Calculated properties

CuAuRb₂Te₂, thin film exposing the (100) face, ~8 Å thick, indexed on the ordered crystal's axes, outermost Rb replaced by Cs
functional: r²SCAN
calculated smallest direct gap: 1.633 eV

ordered Rb₀.₈K₀.₂F [I4/mmm], (100)-oriented surface, film thickness 3.9 Å
functional: HISS+SOC
calculated smallest direct gap: 7.204 eV